Zn2SnPbTe4 (C2/m), in the unit cell of CdSnZn2Te4 by DFT-HSE06 → calculated energy band gap 0.0 eV
BaGa2Se4 (Cccm), +2.25% biaxial strain in the (010) plane by DFT-r2SCAN → average volume per atom 30 Å^3/atom
Cu4Pt3 (R3m), -2% (0001) biaxial strain by DFT-HSE06 → DOS within ~0.2 eV of E_F 0.299 states/eV per atom
TaNbW2 (Pmmm) by SG4 → lowest ω_opt(Γ) (< 0 if imaginary) 143.4 1/cm
In3Zn2Ag4Au3 (P3m1) by DFT-r2SCAN → DOS within ~0.4 eV of E_F 0.263 states/eV per atom
Al4In2As5Sb (P3m1), under 2 GPa by PBEsol+D3 → calculated minimum vertical band gap 0.432 eV
Ir3Ge7-type Mo3Sb7 by rSCAN → calculated energy band gap 0.0 eV
Hf2Mn3Co (R-3m) by PBEsol+DMFT → largest lasting magnetic moment of any d shell in the paramagnetic regime 0.634 μ_B, largest instantaneous d-shell moment m_inst 2.096 μ_B, quasiparticle mass enhancement 1.594
GaScN2 (P3m1) by DFT-PBEsol → hole conductivity effective mass (directional harmonic mean) 2.376 mₑ
Rh3Pt3Ti2 (R-3m) by PET-OMat-S (machine-learned potential) (remark: without LO-TO splitting) → highest phonon wavenumber at q = 0 (without LO–TO splitting) 245 1/cm
Ni4Ta3 (I4/mmm) by PET-OMat-S (machine-learned potential) → second-order elastic constant C44 91.20 GPa, isotropic Poisson ratio (VRH) 0.343
YSc2In2N5 (I4/mmm) by DFT-PBEsol → hole conductivity effective mass (directional harmonic mean) 0.318 mₑ